Calculated properties

Calculations on NbHPo2 (space group #160) with r2SCAN+rVV10 yield an electron band mass of 0.50 m0. With r2SCAN meta-GGA, we obtain for Ca4Au9Al13 (space group #187) a mean Ca Bader volume of 14.1 Å³, a mean Au Bader volume of 35.5 Å³ and a mean Al Bader volume of 9.2 Å³. Calculations on Mg3Ga3Sn (space group #176) with r2SCAN meta-GGA yield an electric field gradient V_zz at Mg of 0.13 ×10²¹ V/m², a Mg-site field-gradient asymmetry parameter of 0.69, an absolute value of eQV_zz/h at the magnesium nucleus of 0.624 MHz, a max. NQR freq. (Mg) of 0.174 MHz, an electric field gradient V_zz at Ga of 1.76 ×10²¹ V/m² and a Ga-site field-gradient asymmetry parameter of 0.80. With HSE06 hybrid DFT, we obtain for NaAgPbCl4 (space group #74) a calculated band gap E_g of 4.22 eV. With r2SCAN meta-GGA, we obtain for La5Si3N9 (space group #64) a calculated minimum vertical gap between the valence and conduction bands of 2.29 eV. With r2SCAN shifted to the HSE06 gap, we obtain for K2CdGe2O6 (space group #20) a long-wavelength refractive index of 1.67, a high-frequency dielectric constant ε_∞ of 2.77, a real part of the complex refractive index at 589 nm of 1.69, an optical birefringence (λ → ∞) of 0.011, a refractive-index anisotropy at 589 nm of 0.011 and an Abbe number (ν_d) of 36. Calculations on C12H9Cl4N2O2 (space group #2) with r2SCAN+rVV10 shifted to the HSE06 gap yield a calculated absorption onset energy minus bandgap of 0.03 eV, a threshold energy for direct absorption of 10 per micrometer of 1.27 eV, an α_direct at λ = 589 nm of 0.014 per μm and an ideal solar conversion efficiency of a 0.5 micron thick PV cell without phonon-assisted absorption of 12.3 %. Calculations on C32H26N2O2S4 (space group #2) with r2SCAN+rVV10 yield a 2p-projected electron count per N site in the occupied bands of 3.0, a centroid of the occupied N 2p PDOS (E_VBM = 0) of -6.77 eV, a 3p-projected electron count per S site in the occupied bands of 4.0 and a centroid of the occupied S 3p PDOS (E_VBM = 0) of -3.31 eV. With r2SCAN meta-GGA, we obtain for Ba2SrCu2 (space group #127) an unscreened plasma frequency of 2.02 eV, a square root of the mean-square Fermi velocity of 3.30 ×10⁵ m/s, a λ × ρ_0 of 41.9 ×10⁻¹⁶ Ω m², a minimum plasma frequency of 1.98 eV, a maximum plasma frequency of 2.10 eV and a ρ_0λ along the best axis of 39.8 ×10⁻¹⁶ Ω m². Calculations on CaW3O9 (space group P21/m) with r2SCAN+U yield a worst-axis resistivity scaling figure of merit ρ_0 × λ of 298 ×10⁻¹⁶ Ω m² and a transport spin polarization of 100 %. With r2SCAN meta-GGA, we obtain for Pd3GaSb (space group #11) a DOS(E_F) (with SOC) of 0.31 per eV per atom. With r2SCAN meta-GGA, we obtain for MnCu6Ge2 (space group #12) an electric field gradient V_zz at Mn of 1.09 ×10²¹ V/m², a Mn-site field-gradient asymmetry parameter of 0.91, an absolute value of eQV_zz/h at the manganese nucleus of 8.68 MHz, a max. NQR freq. (Mn) of 2.33 MHz, an electric field gradient V_zz at Ge of 8.57 ×10²¹ V/m² and a Ge-site field-gradient asymmetry parameter of 0.09.